Simulation summary

Within PET-OMat-S (machine-learned potential), a neutral nickel monovacancy (4-fold site) in Ca<sub>2</sub>Ni<sub>3</sub>CuGa<sub>4</sub> (No. 115) (30-site supercell, all Δμ = 0 relative to the elemental phases) is found to have a formation energy E<sub>f</sub> of 0.58 eV.
Within HSE06 hybrid DFT, cadmium-site mercury (site 1 of 3) in Cd<sub>6</sub>ZnS<sub>7</sub> (No. 22) (1 out of 12) is found to have a substitution energy E<sub>sub</sub> of 1.08 eV.